- am-InGaZnO4, Ga atom (with a share of the trapped electrons; neighbours O at 1.88, 1.91 and 2.15 Å; nearest metal Zn at 2.43 Å; 2.56 Å from the defect) at interstitial H (charge -1; as a hydroxyl; nearest metals In at 2.5 Å, Ga at 2.6 Å, Ga at 2.7 Å, In at 2.8 Å and Ga at 2.9 Å): HSE06 ΔSCF on r2SCAN geometries (remark: not checked against measurements; a learned potential made the glass; metals trap two of the electrons, and in HSE06 such forms are almost never as stable as charge +1; without the cell's charged background, about 0.2 eV higher per unit of positive charge) E_B(Ga 2p) − ⟨E_B(Ga 2p, defect-free film)⟩ -0.17 eV